Task: estimate the LDA result for K3Rb3H4F2 [C2] (remark: doubtful: it includes the strain energy of another functional's geometry).
Answer: ΔE_f -1.26 eV per atom

Task: estimate the LDA result for intermetallic YMgAl₄ [F4̄3m, no. 216] (remark: doubtful: it includes the strain energy of another functional's geometry).
Answer: ΔE_f -0.25 eV per atom

Q: What does HSE06 give for intermetallic TiBi [P6₃/mmc, no. 194] (started as NiAs type) (remark: doubtful: it includes the strain energy of another functional's geometry)?
A: The ΔE_f is -0.18 eV per atom.

Q: What does PET-OMat-S+D3(BJ) (machine-learned potential) give for KTaI6 [C2/m]?
A: The ΔE_f is -0.98 eV per atom.

In the lab, Zn3P2O8 (phase not stated) shows a formation enthalpy of -2899.5 kJ/mol (298 K).
Q: What does PBEsol give for Zn₃P₂O₈ [Cmce, no. 64]?
A: The ΔE_f is -1.96 eV per atom.

Q: What does PBEsol give for ZrCr₂SiC₄ [P3m1, no. 156]?
A: The ΔE_f is 0.12 eV per atom.

Q: What does MACE-MPA-0 (machine-learned potential) give for the lanthanum phosphide La₂P [I4/mmm, no. 139]?
A: The ΔE_f is -0.98 eV per atom.

Q: What does HSE06 give for intermetallic Mg₄Pt₂PdAu [R3̄m, no. 166]?
A: The ΔE_f is -0.84 eV per atom.